First-principles data

At the DFT (r2SCAN) level, sodium bisulfide (11$\bar{2}$0) (space group R3m) (19.9 Å thick layer) shows a valence band maximum below the vacuum level of 5.67 eV.
At the DFT (LDA) level, a (11-20) film of YTlGeBr6 (about 14 Å thick (on the ordered crystal's own axes), with Cl for the outermost Br) shows a valence band maximum below the vacuum level of 6.68 eV.
At the r²SCAN+D3(BJ) level, a two-dimensional (2D) nanosheet of S$_{7}$SeZr$_{4}$ (space group Cm) (3-layer slab) shows a valence band maximum below the vacuum level of 6.60 eV.
At the DFT (LDA) level, CdHg$_{3}$Te$_{4}$ (11$\bar{2}$0) (space group R3m) (11.5 Å thick layer) shows a valence band maximum below the vacuum level of 5.13 eV.
At the DFT (r2SCAN) level, AlInPSb (11$\bar{2}$0) (space group P3m1) (10.6 Å thick layer) shows a valence band maximum below the vacuum level of 4.98 eV.
At the DFT-PBEsol level, Pb$_{5}$SSe$_{2}$Te$_{2}$ (0 1 0) (space group Immm) (9.3 Å thick layer) shows a valence band maximum below the vacuum level of 4.46 eV.
According to DFT (r2SCAN), CdMgS$_{2}$ (0 1 0) (space group Pmc2$_{1}$) (7.0 Å thick layer) has a valence band maximum below the vacuum level of 6.66 eV.
According to hybrid DFT (HSE06), K$_{2}$PRb (1 1 0) (space group Fm$\bar{3}$m) (8.4 Å thick layer) has a valence band maximum below the vacuum level of 2.72 eV.
According to TM, the (001) surface of GaNbO4 (space group P2/c) (12.4 Å film) has a valence band maximum below the vacuum level of 6.85 eV.
At the HISS level, the (110) surface of thortveitite-type Ca2As2O7 (space group C2/m) (5.5 Å film) (remark: doubtful: the cells may differ in a second way, such as a distortion that only some of them made, so their differences needn't come from the stated change) shows a valence band maximum below the vacuum level of 8.65 eV.
According to hybrid DFT (HSE06), H$_{6}$IrNaRa (1 1 0) (space group F$\bar{4}$3m) (8.4 Å thick layer) (remark: doubtful: the cells may differ in a second way, such as a distortion that only some of them made, so their differences needn't come from the stated change) has a valence band maximum below the vacuum level of 5.44 eV.
According to HSE06+D3, a two-dimensional (2D) nanosheet of InSiTe$_{3}$ (space group C2/m) (2-layer slab) has a valence band maximum below the vacuum level of 5.65 eV.